First-principles data

## Mn segregated at the Σ9 (114)[1-10] symmetric tilt grain boundary in fcc Ir, solute on the Ir site 2.7 Å away from the interface plane, boundary area of 1.25 nm² per solute atom
DFT-r2SCAN results
remark: this method missed its lab check
segregation energy from a substitutional site in bulk Ir (negative if bound): -0.09 eV